* KCuHfSe3(100) surface [P21/m, monoclinic]: DFT-r2SCAN ionization potential 2.38 eV
* CuNiO2(100) surface [C2/m, monoclinic]: r2SCAN+U ionization potential 5.37 eV
* gray Se(10-10) surface: r2SCAN+rVV10 ionization potential 5.33 eV [measured: Se (P3121): ionisation energy 6 eV (photoemission threshold)]
* TaCoSi(110) surface [F-43m, cubic], spin-unpolarized: DFT-r2SCAN ionization potential 4.47 eV